magnesium oxide (Fm-3m), Mg vacancy, charge +1, spin 3/2, about C2v symmetry, nucleus: Mg with 6 O at 2.01 to 2.23 Å, 2.23 Å from the atom with the most spin, mean of 3 alike; r²SCAN on HSE06 geometries (remark: HSE06, which gave the structure, may spread the hole too far); ²⁵Mg nuclear quadrupole coupling constant: 4.05 MHz; Voronoi atomic spin population ρ: 0.005 electrons